BaBiTeS2 (space group P21/m) was studied in r2SCAN+rVV10, where its formation energy from the elements equals -1.17 eV atom⁻¹.

LiNi3B2 (space group P6222) was studied in GGA-PBE, where its formation energy from the elements equals -0.35 eV atom⁻¹.

Rb4LiAgO4 (space group C2/m) was studied in HSE, where its formation energy from the elements equals -0.89 eV atom⁻¹.

In experiments on As2S3 (orpiment, P21/c), the formation enthalpy is -96.2 kJ/mol, or -0.199 eV/atom (298.15 K). Within vdW-DF-cx, As2S3 (space group P31m) is found to have a formation energy from the elements of -0.12 eV atom⁻¹.